First-principles data

Q: What does optB88-vdW//r²SCAN+rVV10 give for the reaction [C4H12NSi]* + Mo(C6H6)2 → [C4H12NSi]Mo(C6H6)* + C6H6 at a full inhibitor layer of bis(dimethylamino)dimethylsilane (bound by SiMe2(NMe2)2 + H* → SiC4H12N* + C2H7N; 2.1 per nm²), less one molecule per cell, on amorphous SiO2 with 4.1 OH per nm² (1.45 nm² cell) (remark: not checked against measurements; a structure isn't fully relaxed; one patch of a glass that a learned potential made; the reference layer relaxed to a lower form; the slab has a lower form)?
A: The reaction energy (from the separated reactants to the adsorbed products) is 1.10 eV and the reaction energy (from the separated reactants to the separated products) is 1.75 eV.

Q: What does r²SCAN+rVV10 give for the reaction [C2H5O]* + HfCl4 → Cl* + [C2H5O]HfCl3 at a full inhibitor layer of ethanol (bound by EtOH → C2H5O* + ½ H2; 5.7 per nm²) on Ru (0001), bare (1.57 nm² periodic slab model) (remark: not checked against measurements; the separated products may be too high)?
A: The reaction energy (from the separated reactants to the separated products) is -0.03 eV.

Task: estimate the rev-vdW-DF2 on r²SCAN+rVV10 geometries result for the reaction B-O + H2O → B-OH + H-O of one molecule with one B-O bond in Si₃₀B₈O₇₂ model of borosilicate glass with four B for every 15 Si (scissile bond of 1.37 Å chosen to give a low-energy product, attacked B center 3-fold coordinated by O, departing O 2-fold by B with a bond angle of 130°) (remark: the same calculation in r2SCAN+rVV10 missed its lab check on reaction energies; the glass is a bond-switching model).
Answer: reaction energy (from the free gas and the empty glass, negative if favourable) -0.82 eV

Task: estimate the rev-vdW-DF2//r²SCAN+rVV10 result for the reaction MoCl5 → MoCl4* + Cl* at a full inhibitor layer of pyridine (bound by pyridine → C5H4N* + H*; 3.8 per nm²), less one molecule per cell, on bare TiSi₂(001) in the C54 phase (1.57 nm² periodic slab model) (remark: not checked against measurements; other bonds change too; the inhibitors move aside, over an unknown barrier; the slab has a lower form).
Answer: reaction energy (from the separated reactants to the adsorbed products) -5.28 eV

Task: estimate the HSE06-D3(BJ)//r²SCAN+rVV10 result for the reaction O-H* + B2H6 → O-B2H5* + H2 on amorphous HfO₂ surface with an OH density of 6.7 nm⁻² (1.19 nm² periodic slab model) (remark: not checked against measurements; one patch of a glass that a learned potential made; other bonds change too).
Answer: reaction energy (from the separated reactants to the adsorbed products) -0.61 eV, reaction energy (from the separated reactants to the separated products) -0.51 eV and desorption energy of the gaseous product 0.10 eV

Q: What does optB88-vdW//r²SCAN+rVV10 give for the reaction MoO2Cl2 → MoO2Cl* + Cl* at a full inhibitor layer of acetic acid (bound by AcOH → C2H3O2* + ½ H2; 6.8 per nm²) on Co (0001), bare (1.47 nm² periodic slab model) (remark: not checked against measurements)?
A: The reaction energy (from the separated reactants to the adsorbed products) is -0.11 eV.

Task: estimate the RPBE//rev-vdW-DF2 result for the surface reaction COOH_ads → COH_ads + O_ads on single-crystal W(110) (remark: not checked against measurements).
Answer: reaction energy (each species adsorbed separately) -1.65 eV

Task: estimate the optB88-vdW//rev-vdW-DF2 result for the dissociation step *SiF₃CH₃ → *CH₃ + *SiF₃ on the (111) facet of NiSi terminated by both Ni and Si (remark: not checked against measurements).
Answer: reaction energy (each species adsorbed separately) -0.94 eV

Task: estimate the HSE06-D3(BJ)//r²SCAN+rVV10 result for the reaction O-H* + HfCl4 → O-HfCl3* + HCl on amorphous MoO₃ with an OH density of 4.1 nm⁻², as a model of native Mo oxide (1.46 nm² periodic slab model) (remark: not checked against measurements; one patch of a glass that a learned potential made).
Answer: reaction energy (from the separated reactants to the adsorbed products) -0.64 eV, reaction energy (from the separated reactants to the separated products) -0.09 eV and desorption energy of the gaseous product 0.55 eV

Q: What does r²SCAN on r²SCAN+rVV10 geometries give for the reaction Si-Si + H2O → Si-OH + H-Si of one molecule with one Si-Si bond in hydrogenated amorphous silicon, with 10% H (modelled as H12Si108) (at one 2.45 Å bond picked for a low transition state, with the attacked Si bonded to 1 H and 3 Si, and the leaving Si to 4 Si at angles of 109°, 119° and 122° to the bond) (remark: the same calculation in r2SCAN+rVV10 missed its lab check on reaction energies; a learned potential made the glass; some cells of the glass have a lower form; includes a settling of the glass itself)?
A: The reaction energy (from the free gas and the empty glass, negative if favourable) is -1.84 eV.

Task: estimate the ωB97M-V//r²SCAN+rVV10 result for the etch step (*Si)Ge(OH)3 → *Si(OH) + Ge(OH)2(g) (Ge(OH)2 leaving) on mono-H-terminated Si(111), one H per top-layer Si (in-plane supercell area: 1.15 nm2) (remark: r2SCAN+rVV10 missed its lab check on desorption).
Answer: reaction energy (to the separated products) 0.36 eV and desorption energy of the gaseous product 0.44 eV

Task: estimate the RPBE//rev-vdW-DF2 result for the surface reaction CCCHCHCC_ads → CCCHCCC_ads + H_ads on single-crystal Mo(321) (remark: not checked against measurements).
Answer: reaction energy (each species adsorbed separately) 0.23 eV